DFT results

1. rhombohedral Mg2Pt3Ge2 [R3m, #160]: r2SCAN meta-GGA electronic density of states at the Fermi level N(E_F) 0.61 per eV per atom
2. monoclinic Sr5Au2N2 [C2/m, #12]: r²SCAN+rVV10 EFG tensor eigenvalue V_zz for N -0.57 ×10²¹ V/m², nitrogen electric field gradient (EFG) asymmetry parameter 0.04, unsigned quadrupole coupling constant (QCC) of N 0.284 MHz, highest pure quadrupole resonance frequency of nitrogen 0.216 MHz